Computed values

Task: estimate the r2SCAN result for Ba$_{6}$Zn$_{5}$Al$_{2}$Si$_{7}$ (space group P3m1).
Answer: net magnetic moment 0.00 μB per atom

Q: What does r2SCAN give for HfTaW$_{6}$Mo (space group P-3m1)?
A: The net magnetic moment is 0.00 μB per atom.

Task: estimate the HSE06 result for CoTiAs$_{2}$O$_{6}$ (space group I-42d).
Answer: net magnetic moment 0.00 μB per atom

Q: What does r2SCAN give for Na$_{3}$Co$_{3}$Ge$_{2}$O$_{10}$ (space group C2/m)?
A: The net magnetic moment is 0.00 μB per atom.

Task: estimate the r2SCAN result for Mn2NiH6 (space group Immm).
Answer: net magnetic moment 0.66 μB per atom

Task: estimate the r2SCAN result for AgSH (space group Aem2).
Answer: net magnetic moment 0.00 μB per atom

Task: estimate the r2SCAN+rVV10 result for TlAlTi$_{3}$O$_{8}$ (space group R-3m).
Answer: net magnetic moment 0.00 μB per atom

Task: estimate the r2SCAN+D4 result for chloranil (C$_{6}$O$_{2}$Cl$_{4}$).
Answer: net magnetic moment 0.00 μB per atom

Q: What does r2SCAN give for LiLaCdAs$_{2}$ (space group P-3m1)?
A: The net magnetic moment is 0.00 μB per atom.

Q: What does r2SCAN give for Ni$_{4}$BeAl (space group P4/mmm)?
A: The net magnetic moment is 0.00 μB per atom.

Q: What does r2SCAN+rVV10 give for La$_{2}$HfSeS$_{4}$ (space group Pmc2$_{1}$)?
A: The net magnetic moment is 0.00 μB per atom.

Task: estimate the r2SCAN result for Ca$_{2}$C$_{3}$ (space group Cmce).
Answer: net magnetic moment 0.00 μB per atom

Q: What does HSE06+D3 give for As2O3 (space group I-43d)?
A: The net magnetic moment is 0.00 μB per atom.

Q: What does r2SCAN+U give for CdNiTcO$_{4}$ (space group Imma)?
A: The net magnetic moment is 0.14 μB per atom.

Task: estimate the r2SCANh result for RbCu$_{3}$O$_{2}$ (space group P-3m1).
Answer: net magnetic moment 0.00 μB per atom

Q: What does r2SCAN give for LuHf$_{2}$TaO$_{8}$ (space group C2)?
A: The net magnetic moment is 0.00 μB per atom.

Q: What does r2SCAN+D4 give for IrTeI (space group Pnma)?
A: The net magnetic moment is 0.00 μB per atom.

Task: estimate the r2SCAN result for K$_{4}$MnO$_{4}$I (space group P3m1).
Answer: net magnetic moment 0.00 μB per atom

Q: What does PBE give for Cs$_{3}$ZnBr$_{5}$ (space group I4/mcm)?
A: The net magnetic moment is 0.00 μB per atom.

Q: What does r2SCAN give for Ba$_{2}$Ag$_{2}$W$_{3}$O$_{12}$ (space group P1)?
A: The net magnetic moment is 0.00 μB per atom.

Task: estimate the PBE result for lepidocrocite-type VO(OH) (space group Cmc2$_{1}$).
Answer: net magnetic moment 0.00 μB per atom

Q: What does r2SCAN+rVV10 give for Hg$_{2}$SnSe$_{4}$ (space group Pmn2$_{1}$)?
A: The net magnetic moment is 0.00 μB per atom.

Q: What does r2SCAN+rVV10 give for Cs$_{2}$NaTaTe$_{4}$ (space group I-42m)?
A: The net magnetic moment is 0.00 μB per atom.

Q: What does HSE06 give for CaSc$_{2}$ThO$_{6}$ (space group R3)?
A: The net magnetic moment is 0.00 μB per atom.

Q: What does r2SCAN give for LiMn2P (space group F-43m)?
A: The net magnetic moment is 0.50 μB per atom.

Q: What does r2SCAN give for KAu2Zn2Ga (space group Cmmm)?
A: The net magnetic moment is 0.00 μB per atom.

Q: What does r2SCAN+U give for Sr$_{2}$Pr$_{2}$NiCrO$_{8}$ (space group Amm2) (remark: 4f moments left out)?
A: The net magnetic moment is 0.29 μB per atom.

Task: estimate the PBE0 result for BaPb$_{2}$F$_{6}$ (space group P-6).
Answer: net magnetic moment 0.00 μB per atom

Task: estimate the HSE06 result for Na$_{7}$NbSiSe$_{8}$ (space group P1).
Answer: net magnetic moment 0.00 μB per atom

Q: What does r2SCAN+rVV10 give for Ba$_{3}$P$_{14}$ (space group C2)?
A: The net magnetic moment is 0.00 μB per atom.

Task: estimate the r2SCAN result for Bi$_{2}$GeO$_{5}$ (space group Cmc2$_{1}$).
Answer: net magnetic moment 0.00 μB per atom

Q: What does r2SCAN give for CrO$_{2}$ (space group Pbcn)?
A: The net magnetic moment is 0.67 μB per atom.
As measured, CrO2 (rutile, P42/mnm) has a saturation moment per atom of 0.69 μB.